{"formula": "dissociation of adsorbed SiF₃CH₃ into adsorbed CH₃ and SiF₃ on the Si-terminated (112) surface of tetragonal WSi₂", "xc": "rev-vdW-DF2", "remark": "this method missed its lab check", "activation energy from the adsorbed reactant [eV]": 1.49, "ETS − E(gas-phase reactant) [eV]": 1.20}
{"formula": "nitrogen–tungsten neutral-atom pair in isolation", "case": "zero of energy at infinitely separated atoms, lowest electronic state obtained", "xc": "scalar-relativistic MP2", "remark": "not checked against measurements; lacks spin-orbit coupling, which matters here", "pair interaction energy at an interatomic distance of 0.8 Å [eV]": 132.6, "pair interaction energy at an interatomic distance of 0.9 Å [eV]": 73.26, "pair interaction energy at an interatomic distance of 1 Å [eV]": 39.31, "pair interaction energy at an interatomic distance of 1.1 Å [eV]": 19.43, "pair interaction energy at an interatomic distance of 1.2 Å [eV]": 7.515, "pair interaction energy at an interatomic distance of 1.3 Å [eV]": 0.350}
{"formula": "Nd-doped polar orthorhombic HfO₂ (Pca2₁) with Nd on 6.25% of cation sites and charge-compensating vacancies on 1.56% of O sites", "case": "(001) film, +2% epitaxial strain, one Hf₃₀Nd₂O₆₃ SQS supercell", "xc": "r2SCAN+rVV10", "effective number of nearest neighbors of Nd": 6.5, "mean bond length around Nd [Å]": 2.360, "effective number of nearest neighbors of Hf": 6.5, "mean bond length around Hf [Å]": 2.139, "effective number of nearest neighbors of O": 3.3, "mean bond length around O [Å]": 2.145}
{"formula": "Br atom transfer from adsorbed SiBr₄ to the Si-terminated NbSi₂(101̄2) surface, leaving SiBr₃*", "xc": "harmonic transition-state theory on r2SCAN+rVV10//rev-vdW-DF2", "remark": "the same calculation in rev-vdW-DF2 missed its lab check on barriers", "log10 of the forward rate constant in s⁻¹ at 200 °C": 8.7, "log10 of the forward rate constant in s⁻¹ at 300 °C": 9.4, "log10 of the forward rate constant in s⁻¹ at 400 °C": 9.9, "300 °C reverse rate constant per site at unit coverages, log10(k/s⁻¹)": -3.9, "log10 of the probability of reaction per surface impingement from the gas at 300 °C": -3.1}
{"formula": "gas-phase dissociative electron attachment e⁻ + GeHMeCl2 → GeMeCl2 + H⁻", "xc": "CCSD(T)//ωB97X-D3(BJ)", "remark": "not checked against measurements", "reaction threshold energy from thermochemistry at 0 K [eV]": 2.76}
{"formula": "CHOH adsorbed at the Si-terminated (011) face of MnP-structured RhSi, with axes b < a < c", "xc": "rev-vdW-DF2", "remark": "this method missed its lab check", "energy of formation from CH₄(g), H₂O(g) and H₂(g) [eV]": 1.52}
{"formula": "the gas-phase dissociative ionization e⁻ + AlMe2Br → AlMe2 + Br⁺ + 2 e⁻", "xc": "PBE0-D3(BJ)//ωB97X-D3(BJ)", "remark": "not checked against measurements", "reaction threshold energy from thermochemistry at 0 K [eV]": 16.23}
{"formula": "SiHN(CH₃)₂* dissociation into N(CH₃)₂* and SiH* on the Ni/Si-terminated NiSi(111) surface", "xc": "harmonic transition-state theory on rev-vdW-DF2", "remark": "this method missed its lab check on barriers", "log10 of the forward rate constant in s⁻¹ at 200 °C": 11.6, "log10 of the forward rate constant in s⁻¹ at 300 °C": 11.9, "log10 of the forward rate constant in s⁻¹ at 400 °C": 12.1, "300 °C reverse rate constant per site at unit coverages, log10(k/s⁻¹)": 6.7}
{"formula": "tetragonal polymorph of Hf₀.₅Zr₀.₅O₂ (P42/nmc) with titanium replacing 6.25% of the host cations", "case": "polar-phase (111) in-plane lattice, ε∥ = +2%, this phase in its lowest-energy epitaxial orientation, single quasirandom Hf₁₅Zr₁₅Ti₂O₆₄ supercell", "xc": "r2SCAN+rVV10", "remark": "this method missed its lab check; the tetragonal cell is distorted, and is tetragonal only on average", "direction-averaged clamped-strain static permittivity": 45.5, "out-of-plane static permittivity at fixed strain, fourfold axis about 55° from the film normal": 31.9, "lowest principal static κ at fixed strain": 18.9, "intermediate principal clamped static permittivity ε^S": 38.8, "largest principal static dielectric constant at fixed strain": 78.9}
{"formula": "Ni(CH3NC(CH3)NCH2) adsorbed on Ni-terminated δ-Ni2Si(100) (axes b < a < c)", "xc": "rev-vdW-DF2", "C–C bond distance in the adsorbate [Å]": 1.50}
{"formula": "P in place of one W atom 3.1 Å below the W(100) surface", "xc": "RPBE on rescaled rev-vdW-DF2 geometries", "remark": "the same calculation in rev-vdW-DF2 missed its lab check on pure metals", "substitutional impurity formation energy (μ_P set by gaseous PH₃ minus 3/2 H₂, μ_W by bulk solid W) [eV]": 1.37, "E_seg (vs. equivalent site 4.6 Å deep, negative when this site is preferred) [eV]": -0.60}
{"formula": "the second transition state in the aqueous cleavage of the Si-H bond of Si(GeH3)3-H (a cluster model of SiGe) by HF", "case": "3 further explicit waters, etchant at 1 mol/L, associative path; at this point: Si-H breaks and H transfer", "xc": "ωB97M-V/SMD//B3LYP-D4", "bond order (Wiberg) of the Si–H linkage to the departing fragment": 0.38, "intrinsic atomic orbital partial charge on the central silicon atom [e]": 0.56, "partial charge on the leaving hydrogen from intrinsic atomic orbital analysis [e]": -0.31}
{"formula": "the gas-phase dissociation PbS2 → PbS + S", "xc": "B2GP-PLYP-D3(BJ)//ωB97X-D3(BJ)", "remark": "not checked against measurements", "bond strength (BDE, 0 K) [eV]": 1.71}
{"formula": "an isolated pair of neutral O and Pb atoms", "case": "lowest electronic state found, head-on collision, by centre-of-mass energy", "xc": "scalar-relativistic LDA", "remark": "not checked against measurements", "minimum internuclear distance at a collision energy of 300 eV [Å]": 0.721, "minimum internuclear distance at a collision energy of 1000 eV [Å]": 0.506, "minimum internuclear distance at a collision energy of 3000 eV [Å]": 0.3403}
{"formula": "the gas-phase reaction CH3CHNH → CH3CHN + H", "xc": "RPBE//PBE0-D3(BJ)", "reaction enthalpy at 298 K [kJ/mol]": 350.7}
{"formula": "the aqueous oxidation of the Ga-As bond of Ga(OH)2(H2O)-AsH2 (a cluster model of GaAs) by H2O2", "case": "no further explicit waters, etchant at 1 mol/L, an alternative to the lowest path found, multistep oxidation", "xc": "r2SCAN-D4/SMD//B3LYP-D4", "remark": "this method missed its lab check; the metal has fewer neighbors than in many solids, so may react far more easily than its film; the metal may hold too few waters; ωB97M-V's barriers on metals are below measured ones", "maximum Gibbs energy rise from the reactants or any minimum to a later transition state at 25 °C [kJ/mol]": 65.8}